| crystal | system | functional | remark | result |
|---|---|---|---|---|
| gaseous Ge(OH)(iPr-amd) | name: (N,N'-diisopropylacetamidinato)(hydroxo)germanium | ωB97X-D3(BJ) | - | Hirshfeld charge on Ge 0.24 e; q_Hirshfeld(OH) -0.24 e; Hirshfeld charge on the N,N'-diisopropylacetamidinato ligand 0.00 e |
| elementary step SiH2Cl2* → SiH2Cl* + Cl* on the Ni/Si-terminated NiSi(111) surface precovered by 1.3 iPr-amd nm⁻² | 1.54 nm² cell, iPr-amd: N,N'-diisopropylacetamidinate | r²SCAN+rVV10//rev-vdW-DF2 | not checked against measurements | ΔE of reaction with adsorbates at infinite separation -1.38 eV |
| RuAl(110)/Pca2_1-Hf0.5Zr0.5O2(001)/RuAl(110) heterostructure under short-circuit boundary conditions | 8 cation planes thick, ordered alloy, CsCl-type RuAl strained to fit the film, abrupt single-domain model, polarization counted from cubic fluorite, with 1 O added for each outermost cation at its top interface, at the bottom electrode | PBEsol on r²SCAN+rVV10 geometries | the same calculation in r2SCAN+rVV10 missed its lab check; an electrode reconstructed; includes any change in the interface's bonding | change in electron barrier height on polarisation reversal (pointing away from the electrode minus towards it) -0.13 eV |
| interstitial O near the interface of monoclinic ZrO2(001) on amorphous SiO2 | 2.4 Å into the monoclinic ZrO2 from interface 1, bonded to 1 O at charge +2, bonded to 1 Si + 1 Zr at charge -2 | HISS | one site in one model; the defect moves or rebonds away from this site; the same calculation in HSE06 missed its lab check | 0/-2 transition energy with respect to the valence-band top of monoclinic ZrO2 2.77 eV |
| SiHI2 adsorbed on Si-terminated NbSi2(10-12) precovered with 16.3 F per nm² | 1.53 nm² cell | rev-vdW-DF2 | this method missed its lab check on clean surfaces; the surface itself rearranges; the layer rearranges into a lower form than its reference; the layer has a lower arrangement that the search missed; may include a further rebuilding of the surface | energy of formation from HI(g), SiH4(g) and H2(g) -2.30 eV |
| amorphous indium-zinc oxide (1:1 In:Zn) | O atom (bonded to 2 In and 2 Zn; 2.61 Å from the defect) at an O vacancy with one H 3.4 Å away (charge -1; as H on metal; the missing O was bonded to 3 In and 1 Zn; the metals nearest to the vacant site are Zn at 1.6 Å, In at 1.9 Å, In at 1.9 Å, In at 2.8 Å and In at 3.4 Å) | HSE06 on r²SCAN geometries | such values missed their lab check; a learned potential made the glass; it may ionize in a larger cell; metals trap two of the electrons, and in HSE06 such forms are almost never as stable as charge +1; the sign means little, as η is near 1 | ¹⁷O quadrupole coupling constant (C_Q) 2.93 MHz |
| CHOH on the (111) surface of iridium precovered with 7.8 chlorine atoms per nm² | slab area 1.03 × 10⁻¹⁴ cm² per cell | RPBE//rev-vdW-DF2 | the same calculation in rev-vdW-DF2 missed its lab check on clean surfaces; the layer rearranges into a higher form than its reference, and a lower one may exist; the search may have missed a lower arrangement of the layer | energy of formation from CH4(g), H2O(g) and H2(g) 2.02 eV; shift in adsorption energy vs. the clean surface (positive if weaker) 0.47 eV |
| a-Ga-Zn-O (Ga:Zn = 1:2) containing an O_i defect | site stable as a peroxide at charge 0, O coordinated by Ga (1.94 Å) and Ga (1.94 Å), its partner O by Zn (2.05 Å) and Zn (2.06 Å) | DD-PBE0 | a learned potential made the glass; not checked against measurements, and a related check on crystals missed; a single hole may be bound too weakly; one site in one model; a lower form exists; includes a lasting rearrangement of the glass | effective U parameter (correlation energy) -0.64 eV |
| amorphous indium-gallium oxide (1:1 In:Ga) | O atom (bonded to 2 In and 1 Ga at 1.86 to 2.12 Å), undefected host, quenched structure no. 8 | LAK on r²SCAN geometries | such values missed their lab check; a learned potential made the glass | ¹⁷O quadrupole coupling constant (C_Q) 3.34 MHz |
| Si(111) with adsorbed H covering the rest of the surface | band of the symmetric Ge-H stretch of GeH3 bonded to Si (2 modes per cell) at the reacting site after the step Ge2H6(g) → GeH3* + GeH3* (at two neighbouring top atoms (bare Si and bare Si)), computational cell 1.2 nm² in area | rev-vdW-DF2 | the product may have lower forms | average length of the stretching bonds 1.542 Å |
| Cd-site-doped CdTe (F-43m) with 4.5×10²⁰ Cu atoms per cm³ (3.12% of that sublattice) | ordered doping with neutral centers, lattice parameters constrained to undoped r2SCAN+rVV10 values, excluding spin-orbit coupling | TASK on r²SCAN geometries | not checked against measurements | Fermi energy below the valence band edge for jellium doping of the pure host to the same hole density 0.127 eV |
| gas-phase formation of WH2Cl3 and HCl from WHCl4 and H2 by protonolysis | - | ωB97X-D3(BJ) | - | first reactant's reacting W–Cl bond length 2.25 Å; first-reactant Mayer bond order for the W–Cl bond that undergoes reaction 1.18; atomic charge of W in the first reactant from Hirshfeld population analysis 0.49 e; d(H–H) of the reacting bond in the second reactant 0.76 Å; order of the reacting hydrogen-hydrogen bond in the second reactant from Mayer analysis 1.00 |